bare Pt(111) surface, surface Pt atom (bonded to 9 Pt, and to O of the adsorbate; level with the adsorbate-free surface's top heavy atom) beside intact adsorbed EtOH, coverage = 0.94/nm2 by r2SCAN on r2SCAN+rVV10 geometries -> Bader charge on Pt in the ground state 0.10 e, net Bader charge of the core-ionized platinum atom, core-hole charge included 0.13 e